compound	space group	theory	V/N [Å^3/atom]
ZnFe6Ge	P4/mmm	DFT (PBEsol)	11.6
Bi3Sc4S	Cmmm	HISS	24.5